Computed values

Compound	Space group	System	Theory	Remark	Result	experiment
rock-salt ZnO	Fm-3m	-	WC	-	directionally averaged hole effective mass (harmonic mean) 0.732 m₀	ZnO (wurtzite, P63mc): hole mass 0.59 m_e
orthorhombic Ge2N2O	Cmc21	under biaxial strain of +1% in the (001) plane	mBJ	doubtful	directionally averaged hole effective mass (harmonic mean) 1.826 m₀	-
rhombohedral InGaAl2Se6	R3	uniaxially strained by -1% along [11-20]	DFT-PBEsol	doubtful: the gap is so narrow that the bands may be inverted	directionally averaged hole effective mass (harmonic mean) 0.468 m₀	-
GeSi2N4	Pm	+4.5% shear strain between [010] and [100]	DFT-PBE	-	directionally averaged hole effective mass (harmonic mean) 1.164 m₀; ΔE vs. the undeformed cell 6.157 meV/atom; shear stress σs 3.876 GPa	-
NZP-type CaTi4P6O24	-	uniaxially strained by +0.75% along [0001]	PW91	doubtful	directionally averaged hole effective mass (harmonic mean) 5.774 m₀	-
trigonal WSSe	P3m1	under biaxial strain of +2.4% in the (0001) plane	GFN1-xTB (tight binding)	-	directionally averaged hole effective mass (harmonic mean) 0.694 m₀; ΔE vs. the undeformed cell 13.56 meV/atom; ⟨σ∥⟩ (tension positive) 4.862 GPa	-
tetragonal Sr2ZnN2	I4/mmm	under biaxial strain of +1% in the (100) plane	DFT (LDA)	doubtful	directionally averaged hole effective mass (harmonic mean) 0.688 m₀	-
InAlO3	P63/mmc	+2% biaxial strain in the (0001) plane	DFT-r2SCAN	-	directionally averaged hole effective mass (harmonic mean) 1.411 m₀; ΔE vs. the undeformed cell 8.782 meV/atom; ⟨σ∥⟩ (tension positive) 6.252 GPa	-
trigonal Cd2BeS3	P3m1	-	LDA (VWN)	-	directionally averaged hole effective mass (harmonic mean) 0.381 m₀	-
orthorhombic Cd2SnMgO4	Pmm2	-	PBE+U	-	directionally averaged hole effective mass (harmonic mean) 2.693 m₀	-
monoclinic In2GeSiO7	Cm	-	DFT-PBEsol	doubtful	directionally averaged hole effective mass (harmonic mean) 2.223 m₀	-
rhombohedral InGaO3	R-3	-	DFT (LDA)	-	directionally averaged hole effective mass (harmonic mean) 1.666 m₀	-
cubic In3GaP4	P-43m	-	PBE+D3	-	directionally averaged hole effective mass (harmonic mean) 0.153 m₀	-
trigonal Al3AsSb2	P3m1	under biaxial strain of -1% in the (10-10) plane	PBE+D3	-	directionally averaged hole effective mass (harmonic mean) 0.190 m₀	-
Zr2HfO6	P-3m1	at 2.5 GPa	DFT-PBE	-	directionally averaged hole effective mass (harmonic mean) 0.715 m₀	-
MgZn4O5	Imm2	+2.4% uniaxial strain along [010], other dimensions held	DFT-r2SCAN	doubtful	directionally averaged hole effective mass (harmonic mean) 0.708 m₀	-
monoclinic ZnAl2ZrN4	Pm	-	DFT-PBE	doubtful	directionally averaged hole effective mass (harmonic mean) 2.302 m₀	-
orthorhombic In2ClI	Amm2	uniaxial [010] strain of +1.5%, laterally clamped	DFT (LDA)	-	directionally averaged hole effective mass (harmonic mean) 0.267 m₀; ΔE vs. the undeformed cell 0.676 meV/atom; axial stress under uniaxial loading (tensile positive) 0.470 GPa	-
monoclinic Ga3Al2BN6	Cm	P = 4 GPa	DFT-PBEsol	-	directionally averaged hole effective mass (harmonic mean) 0.689 m₀	-
HfTi3O8	Cmmm	+3% biaxial strain in the (100) plane	GFN1-xTB (tight binding)	-	directionally averaged hole effective mass (harmonic mean) 0.922 m₀; ΔE vs. the undeformed cell 15.82 meV/atom; ⟨σ∥⟩ (tension positive) 8.158 GPa	-
Sr2ZrSnO6	I4/m	-	DFT-r2SCAN	doubtful	directionally averaged hole effective mass (harmonic mean) 2.265 m₀	-
tetragonal ScInN2	P4/mmm	-	DFT-r2SCAN	doubtful	directionally averaged hole effective mass (harmonic mean) 0.537 m₀	-
CdMg3S3Te	P3m1	+2% biaxial strain in the (0001) plane	DFT (LDA)	-	directionally averaged hole effective mass (harmonic mean) 0.443 m₀	-
Sn4S7Se	R3m	+0.75% uniaxial strain along [1-100]	DFT-PBE	doubtful	directionally averaged hole effective mass (harmonic mean) 0.974 m₀	-
trigonal YGaO3	P3m1	-	DFT-r2SCAN	-	directionally averaged hole effective mass (harmonic mean) 1.481 m₀	-
trigonal InAl3N4	P3m1	-	DFT-PBE	-	directionally averaged hole effective mass (harmonic mean) 0.733 m₀	-
orthorhombic TiSi2O6	C222	under biaxial strain of +1.5% in the (001) plane, other dimensions fixed	DFT-PBE	doubtful	directionally averaged hole effective mass (harmonic mean) 2.265 m₀	-
Na2S	Pnma	-	mBJ	doubtful	directionally averaged hole effective mass (harmonic mean) 1.450 m₀	-
wurtzite CdTe	-	-	DFT-PBE	-	directionally averaged hole effective mass (harmonic mean) 0.171 m₀; Voigt–Reuss–Hill shear modulus 13.40 GPa; VRH-averaged elastic modulus E 35.73 GPa; second-order elastic constant C11 54.65 GPa; second-order elastic constant C12 28.80 GPa	CdTe (F-43m): hole mass 0.63 m_e, shear modulus 14 GPa (polycrystal, 298 K), Young's modulus 36.5 GPa
trigonal Lu2Ge2O5	P-3m1	-	rVV10	doubtful	directionally averaged hole effective mass (harmonic mean) 2.008 m₀	-
orthorhombic BaSrTi2O6	Pmm2	-	vdW-DF-cx	doubtful	directionally averaged hole effective mass (harmonic mean) 1.138 m₀	-
orthorhombic MgGeO2	Cmc21	uniaxially strained by -0.75% along [010]	rev-vdW-DF2	-	directionally averaged hole effective mass (harmonic mean) 0.963 m₀; ΔE vs. the undeformed cell 0.228 meV/atom; axial stress under uniaxial loading (tensile positive) -0.622 GPa	-